## InAlN2 (space group P3m1), (11-20) surface, 5.0 Å film
HSE06@PBE results
calculated band gap: 1.81 eV
observed: Al0.5In0.5N (alloy, wurtzite, P63mc): optical gap = 2.56 eV (film, sputtered on sapphire, degenerate n-type 10^20-10^21 cm-3, Burstein-Moss shifted)

## Ti4CrWN6 (space group C2/m)
PBEsol results
net magnetic moment μ: 0.18 Bohr magnetons per atom

## C<sub>6</sub>Mo<sub>3</sub>NbW<sub>2</sub> (space group P3m1, trigonal)
PET-MAD-S 1.6 (machine-learned potential) results
modulus of rigidity (Hill average): 186.7 GPa
Hill-averaged Young's modulus: 462.3 GPa
elastic constant C<sub>11</sub>: 541.7 GPa
elastic constant C<sub>12</sub>: 166.7 GPa
elastic constant C<sub>13</sub>: 135.6 GPa
elastic constant C<sub>33</sub>: 699.4 GPa

## 1T-VS2 (space group P-3m1), Te substituting for S, 1 in 18
vdW-DF-cx results
remark: doubtful: it includes the strain energy of another functional's geometry
substitutional energy: 1.32 eV

## Mg<sub>2</sub>O<sub>8</sub>Pt<sub>3</sub> (space group R-3m, rhombohedral), (0001) surface, film 4.8 angstroms in thickness
PBEsol results
nearest-neighbor distance averaged over all atoms: 1.942 Å
slab thickness between the outermost nuclei: 2.966 Å
shortest interatomic distance d<sub>min</sub>: 1.900 Å

## ordered Sn<sub>0.125</sub>Si<sub>0.875</sub> (space group P3m1, trigonal), P at the Si position (PSi) (site 1 of 7), site fraction 1/28
vdW-DF-cx results
remark: doubtful: it includes the strain energy of another functional's geometry
substitutional energy: 0.22 eV

## AuBi2, (111) film, about 8 Å thick, with Ag for the outermost Bi
LDA results
DOS near E<sub>F</sub> (about ±0.2 eV): 0.468 states/eV per atom

## greenockite (CdS)
GLLB-SC results
calculated widest DOS gap near the Fermi level E<sub>F</sub>: 2.490 eV
calculated energy of the lowest unoccupied state relative to the highest occupied state: 2.490 eV
observed: band gap = 2.4 eV (295 K)

## ordered In<sub>0.5</sub>Ga<sub>0.5</sub>AlO<sub>3</sub> (space group P-3m1, trigonal), (10-10) surface, film 5.5 angstroms in thickness
HSE06@PBE results
calculated band gap: 3.33 eV

## Al<sub>2</sub>AsInP<sub>2</sub> (space group P3m1, trigonal), Pb at the In position (PbIn), site fraction 1/4
PBEsol results
lattice parameter a: 4.021 Å
c: 9.952 Å
⟨d⟩ from the doped site to its 4 NNs: 2.668 Å
ΔV/V (per-atom volumes): 1.655 %

## MgMnO<sub>3</sub> (space group R-3, rhombohedral), Sn at the Mg position (SnMg), site fraction 1/8
LDA results
net μ<sub>spin</sub> per cell: 1.999 μ_B
maximum local spin moment: 3.010 μ_B

## Al<sub>3</sub>Mg (space group Cmmm, orthorhombic), neutral Al-site vacancy (VAl) (next to 10 Al and 2 Mg), simulation box of 32 atoms
PBEsol results
average outward displacement of the defect's nearest neighbors: -0.021 Å
maximum change in position of a host atom: 0.120 Å